Calculations on Fe on Hf's site in monoclinic HfO2 (space group P21/c) (charge +2, spin 3, about C1 symmetry, nucleus: Hf with 7 O at 2.02 to 2.23 Å, 3.91 Å from the atom with the most spin) with HSE06 hybrid DFT (remark: hardly checked against measurements for such a metal; a lower, rearranged state exists; the isotropic part lacks core polarization) yield a principal ¹⁷⁷Hf hyperfine value (smallest in size) of -4.78 MHz, a principal ¹⁷⁷Hf hyperfine value (middle in size) of -5.05 MHz and a principal ¹⁷⁷Hf hyperfine value (largest in size) of -5.26 MHz.